{"formula": "RhLa2As2 (10-10)", "sg": "P63/mmc", "case": "slab thickness = 11.0 Å", "xc": "GGA-PBEsol", "density of states within about 0.2 eV of the Fermi energy [states/eV per atom]": 0.616}
{"formula": "Nb2TaAu2", "sg": "Fmmm", "xc": "r²SCAN", "calculated band-gap energy [eV]": 0.00}
{"formula": "Al2Cu2Ag (100)", "sg": "P4/mbm", "case": "slab thickness = 7.1 Å", "xc": "r²SCAN", "average distance from each atom to its closest neighbor [Å]": 2.552, "film thickness measured between the outermost atomic centers [Å]": 6.016, "minimum atomic pair distance r_min [Å]": 2.485}
{"formula": "AgTeF6", "sg": "Fm-3m", "case": "(001) surface, 8.6 Å film", "xc": "r2SCAN+SOC", "density of states within about 0.2 eV of the Fermi energy [states/eV per atom]": 0.296}
{"formula": "NiLaGe3", "sg": "I4mm", "case": "antimony substituting for germanium (Sb_Ge) (5-fold site), 1 of 15 replaced", "xc": "r2SCAN+SOC", "remark": "doubtful: it includes the strain energy of another functional's geometry", "energy of substitution [eV]": 0.55}
{"formula": "AgAu2Pd5", "sg": "Pbam", "case": "neutral vacancy on the palladium sublattice (V_Pd) (site 3 of 3), 32-site supercell, all Δμ = 0 relative to the elemental phases", "xc": "r²SCAN", "E_form [eV]": 1.13}
{"formula": "Cu4CaSi3", "sg": "P4/mmm", "case": "neutral vacancy on the silicon sublattice (V_Si) (5-fold site), 32-site supercell", "xc": "EV93", "density of states within about 0.4 eV of the Fermi energy [states/eV per atom]": 0.353}
{"formula": "spinel Sc2MgSe4", "sg": "Fd-3m", "case": "neutral magnesium interstitial (Mg_i), 28-site supercell", "xc": "rSCAN", "remark": "doubtful", "net μ_spin per cell [Bohr magnetons]": 0.488, "maximum spin magnetic moment on a single atom [Bohr magnetons]": 0.084}
{"formula": "Pt4SnS10", "sg": "C2/m", "case": "neutral vacancy on the sulfur sublattice (V_S) (site 1 of 5), 30-site supercell, all Δμ = 0 relative to the elemental phases", "xc": "HSE06+D3(BJ)", "remark": "doubtful: it includes the strain energy of another functional's geometry", "E_form [eV]": 2.68}
{"formula": "NiRhMo2 (110)", "sg": "Pmmm", "case": "slab thickness = 11.0 Å", "xc": "HSE", "work function φ [eV]": 4.92}
{"formula": "Al2Cu4Y (101)", "sg": "I4/mmm", "case": "slab thickness = 4.0 Å", "xc": "GGA-PBEsol", "calculated band-gap energy [eV]": 0.00}
{"formula": "Sc5SeS5", "sg": "P-1", "case": "aluminum substituting for scandium (Al_Sc) (site 2 of 3), 1 of 15 replaced", "xc": "GGA-PBEsol", "energy of substitution [eV]": 3.15}
{"formula": "Zn4La (100)", "sg": "Cmcm", "case": "slab thickness = 12.5 Å", "xc": "r²SCAN", "γ_surf [J m⁻²]": 1.11}
{"formula": "MoRb2Cl4Br2", "sg": "I4/mmm", "xc": "PET-OMat-S (machine-learned potential)", "average volume per atom [Å³/atom]": 31.9}
{"formula": "WMn3O6", "sg": "R-3", "case": "neutral oxygen interstitial (O_i), 40-site supercell", "xc": "r2SCAN+rVV10", "remark": "not the ground state", "net μ_spin per cell [Bohr magnetons]": 58, "maximum spin magnetic moment on a single atom [Bohr magnetons]": 4.335}
{"formula": "NbTi4Zr2N7", "sg": "R-3m", "case": "oxygen substituting for nitrogen (O_N) (site 2 of 4), 14.3% O doping", "xc": "r²SCAN", "density of states within about 0.4 eV of the Fermi energy [states/eV per atom]": 0.427}
{"formula": "Fe5CoNi4", "sg": "P4/mmm", "xc": "PET-OMat-S (machine-learned potential)", "B0 [GPa]": 161}
{"formula": "SrSiAs2O8", "case": "slab model of the (100) surface, ~12 Å thick, indexed on the ordered crystal's axes, outermost O replaced by Se", "xc": "HISS", "E_vac − E_CBM [eV]": 7.10}
{"formula": "Mg2Cd3S4Se", "sg": "R3m", "case": "(11-20) surface, 8.2 Å film", "xc": "GGA-PBEsol", "E_vac − E_CBM [eV]": 4.02}
{"formula": "VTi2CN2", "sg": "I4/mmm", "xc": "r²SCAN", "cell parameter a [Å]": 2.960, "lattice constant c [Å]": 12.79}
{"formula": "Al4Pt2Ru (11-20)", "sg": "R-3m", "case": "slab thickness = 10.5 Å", "xc": "GGA-PBEsol", "γ_surf [J m⁻²]": 1.89}
{"formula": "NbNi2Sn", "sg": "Fm-3m", "case": "(110) surface, 8.7 Å film", "xc": "HSE", "work function φ [eV]": 4.58}
{"formula": "BiInAg", "sg": "Immm", "xc": "LDA", "average volume per atom [Å³/atom]": 23.7}
{"formula": "Sr2ZnO3", "sg": "Immm", "case": "neutral Zn vacancy, 30-atom cell, from the pure elements", "xc": "r²SCAN", "E_form [eV]": 3.60}
{"formula": "Pt2YSrP2", "sg": "P-3m1", "case": "arsenic substituting for phosphorus (As_P), 1 of 8 replaced", "xc": "HSE", "density of states within about 0.4 eV of the Fermi energy [states/eV per atom]": 0.208}
{"formula": "Ge6SnSe8", "sg": "R-3", "case": "sheet, 1 layer", "xc": "HSE", "ionisation energy [eV]": 5.89}
{"formula": "Zr2Hf3C4N", "sg": "R-3m", "xc": "r²SCAN", "density of states within about 0.4 eV of the Fermi energy [states/eV per atom]": 0.158}
{"formula": "MoW3Se6Te2", "sg": "Imm2", "case": "neutral molybdenum-on-tungsten antisite (Mo_W) (next to 6 Se), 24-site supercell, all Δμ = 0 relative to the elemental phases", "xc": "rVV10", "E_form [eV]": -0.40}
{"formula": "Sn2GaCuO6", "sg": "R3", "case": "neutral vacancy on the gallium sublattice (V_Ga), 40-site supercell, all Δμ = 0 relative to the elemental phases", "xc": "GGA-PBEsol", "remark": "doubtful: a missing or small moment may come from starting with too little spin, or none", "E_form [eV]": 3.85}
{"formula": "Sn2In4Au3 (100)", "sg": "I-4m2", "case": "slab thickness = 4.6 Å", "xc": "HSEsol", "remark": "doubtful: it includes the strain energy of another functional's geometry", "γ_surf [J m⁻²]": 0.72}
{"formula": "Sr2Ir2CuSi3", "sg": "Amm2", "xc": "PET-OMat-S (machine-learned potential)", "average volume per atom [Å³/atom]": 19.2}
{"formula": "BaCsTeF", "sg": "P4/nmm", "xc": "SevenNet-0 (machine-learned potential)", "remark": "doubtful: it relaxed to a cell whose proportions differ from the given one's by over 8%", "second-order elastic constant C11 [GPa]": 35.19, "second-order elastic constant C12 [GPa]": 16.40, "second-order elastic constant C13 [GPa]": 23.57, "second-order elastic constant C33 [GPa]": 64.74, "second-order elastic constant C44 [GPa]": -0.47}